| crystal | symmetry | case | functional | remark | E_surf [J m-2] |
|---|---|---|---|---|---|
| rock-salt ZrN | Fm-3m | (001) surface, 20.5 Å film | r²SCAN+rVV10 | doubtful: it includes the strain energy of another functional's geometry | 1.85 |